LDA against the same structure run on thorium chloride (I41/amd), compare: structure finished: LDA energy above the lower-energy polymorph in the trial report = 15 meV/atom